Calculated properties

Compound; Space group; measured; Method; Formation energy [eV atom⁻¹]
Hg2SbAs2P; P21; -; DFT (r2SCAN); 0.1
Ca4O3; R-3m; -; rev-vdW-DF2; -2.7
TaNiGa; Cmcm, orthorhombic; -; DFT (r2SCAN); -0.4
Ti4NbN4; I4/m, tetragonal; -; DFT (PBEsol); -1.7
NaCa2GdFe4Ti8O24; Pmm2, orthorhombic; -; r²SCAN+U; -3.0
hexagonal Ge2Sb2Te5; P-3m1, trigonal; formation enthalpy -96.16 kJ/mol, or -0.1107 eV/atom (layered tetradymite-like, 298 K, silver-saturated, extrapolated from 455-505 K, EMF of galvanic cells); rev-vdW-DF2; -0.1
LaBO3; Pnma, orthorhombic; -; DFT (r2SCAN); -3.3
MgGa(BO3)(CO3); P2/c, monoclinic; -; r²SCAN+rVV10; -2.3
Hf3B2N2; R-3m; -; DFT (r2SCAN); -1.5
MgZrSe2; P63/mmc; -; hybrid DFT (HSE06); -1.4
MgCdCl4; R-3m; -; HSE06+D3; -1.7
Cu4Ge3O8; R-3m; -; DFT (r2SCAN); -1.2
CaIr2Si2; I4/mmm, tetragonal; -; DFT (r2SCAN); -1.0
MgTa2N3; P6_3/mcm, hexagonal; -; DFT (r2SCAN); -1.4
FeNiGe2P6; C2, monoclinic; -; DFT (r2SCAN); -0.2
SrCoSiH; P4/nmm; -; DFT (r2SCAN); -0.5
TlBi; R-3m, rhombohedral; -; DFT (r2SCAN); 0.1
Sc2Si3O9; P-1, triclinic; -; DFT (r2SCAN); -3.3
TaAsO5; P-1, triclinic; -; DFT (r2SCAN); -2.1
TiO(SeO3); P2_1/c, monoclinic; -; r²SCAN+rVV10; -2.0
MoBO3; R-3c, rhombohedral; -; hybrid DFT (HSE06); -2.1
Mg3WO6; P2_1/c, monoclinic; -; r²SCAN+U; -2.7
H2Se4O9; P1, triclinic; -; r²SCAN+rVV10; -0.8
Mg8Ni3O12; P3_112, trigonal; -; r²SCAN+U; -2.4
FeAsSe; P2_1/c, monoclinic; -; r²SCAN+rVV10; -0.2
Mg3TaON3; R3m, rhombohedral; -; DFT (r2SCAN); -1.7
TaW3O12(NO2); R-3m; -; r²SCAN+U; -2.0
Cs11BaYZr5As12; P1, triclinic; -; DFT (r2SCAN); -0.9
Ta3Ru2; P4/m, tetragonal; -; DFT (PBEsol); -0.3
Cr3Te2Se2; P-3m1, trigonal; -; r²SCAN+rVV10; -0.6
NaLiGa6Sn2P8; P3m1, trigonal; -; r²SCAN+rVV10; -0.5
Ca2Bi2TiTa2O12; P1, triclinic; -; DFT (r2SCAN); -2.8